Computed values

Within GGA-PBEsol, Br₂K (#166) is found to have an ε(0) of 10.8.
As₂LaPt₂ (#139) was studied in r²SCAN, where its formation enthalpy equals -0.98 eV atom⁻¹.